Calculated properties

[r²SCAN] InNi2Ti2 (P4/mbm, No. 127): formation energy per atom = -0.4 eV per atom
[vdW-DF2] Re4Se5Te3 (P3m1, No. 156): calculated band-gap energy = 0.0 eV
[r2SCAN-L] S4SeSn4Te3 (P3m1, No. 156): DOS within ~0.4 eV of E_F = 0.256 states/eV per atom
[MS-PBEl] Au4AgGa (Cmmm): DOS within ~0.2 eV of E_F = 0.311 states/eV per atom